- MoFeNiIr (I-4m2): r2SCAN meta-GGA formation energy -0.14 eV/atom
- hexagonal Zn2Ni3La (P6/mmm): r2SCAN meta-GGA formation energy -0.36 eV/atom
- orthorhombic VIn2Br4 (Pbam): r²SCAN+U+rVV10 formation energy -0.92 eV/atom
- orthorhombic RhLi2Cs2O4 (Immm): r2SCAN meta-GGA formation energy -1.44 eV/atom
- ScHfCoRh (F-43m): r2SCAN meta-GGA formation energy -0.68 eV/atom
- rhombohedral Co9Mg2Y (R-3m): r2SCAN meta-GGA formation energy -0.03 eV/atom
- monoclinic KBC9N3F5 (P21/c): r2SCAN meta-GGA formation energy -0.54 eV/atom
- tetragonal Cu3Mn (I4/mmm): r2SCAN meta-GGA formation energy -0.03 eV/atom
- tetragonal CuCaSi3 (I4mm): r2SCAN meta-GGA formation energy -0.27 eV/atom
- V3WTe7Se (R3m): r²SCAN+rVV10 formation energy -0.38 eV/atom
- tetragonal PdMnNb2 (P4/mmm): r2SCAN meta-GGA formation energy -0.14 eV/atom
- MgPdAu6 (P-6m2): r2SCAN meta-GGA formation energy -0.24 eV/atom
- triclinic C8H9N3O (P-1): r²SCAN+rVV10 formation energy -0.09 eV/atom
- monoclinic NpOF3 (C2/m): r²SCAN+rVV10 formation energy -3.52 eV/atom
- orthorhombic CrEuGeO5 (Pbam): r²SCAN+U formation energy -2.56 eV/atom
- monoclinic CsGaSe2O6 (C2/m): r2SCAN meta-GGA formation energy -1.40 eV/atom